DFT results

## Sn$_{3}$Ir$_{2}$RhSc$_{3}$ [P-62m]
r2SCAN meta-GGA results
states at the Fermi level per eV per atom of its element (Sc 3d): 0.43
states at the Fermi level per eV per atom of its element (Rh 4d): 0.46
states at the Fermi level per eV per atom of its element (Ir 5d): 0.39
states at the Fermi level per eV per atom of its element (Sn 5s): 0.013
states at the Fermi level per eV per atom of its element (Sn 5p): 0.33

## C$_{5}$H$_{6}$S$_{4}$ [C2/c]
r2SCAN+rVV10 results
mean electron mass: 8.40 electron masses